Computed values

BiSbSe2Te [C2/m], sheet, 2 layers | PBE+D3 | CBM depth below vacuum: 4.5 eV
ordered Ge0.5Si0.5O2 [Pc], (0 1 0)-oriented surface, 15.3 Å thick film | HSE06@PBE | CBM depth below vacuum: 4.6 eV
rock-salt TiN [Fm-3m] | PBEsol | D(E) averaged from about 0.2 eV below to about 0.2 eV above EF: 0.423 states/eV per atom | mean magnitude of the group velocity on the Fermi surface: 7.045 10⁵ m/s
ordered Hf0.5Ti0.5S2 [P-3m1], substitutional antimony impurity at the hafnium site (SbHf), doped with 11.1% antimony | vdW-DF2 (remark: doubtful: the moment doesn't fit the electron count, so bands are partly filled on this k-mesh) | total spin moment ms of the cell: 0.535 μ_B | largest single-site spin moment (m_max): 0.061 μ_B